Simulation summary

Compound	Symmetry	Case	Method	Result
L10 NiFe	P4/mmm, no. 123	substitutional Pb on the Fe site (PbFe), 1-in-16 replacement	r2SCAN+rVV10	density of states within about 0.4 eV of the Fermi energy 0.619 states/eV per atom; spin polarization ratio near the Fermi energy -52.23 %; highest spin magnetic moment among all atomic sites 3.057 μB
TaWC	P-3m1	neutral C vacancy (next to 6 W), 48-atom cell	r2SCAN	density of states within about 0.4 eV of the Fermi energy 0.334 states/eV per atom
GdNi₄Ge (gadolinium nickel germanide)	Cmmm, no. 65	-	r2SCAN	density of states within about 0.4 eV of the Fermi energy 0.635 states/eV per atom; spin polarization ratio near the Fermi energy 6.07 %; Voigt–Reuss–Hill shear modulus 69.88 GPa; polycrystalline Young's modulus (Hill) 182.8 GPa; highest spin magnetic moment among all atomic sites 7.076 μB; Poisson's ratio νH in the Hill approximation 0.308
NbMoRu6	P4/mmm	W substituting for Nb, 1 in 4	MS-B86bl	density of states within about 0.4 eV of the Fermi energy 0.973 states/eV per atom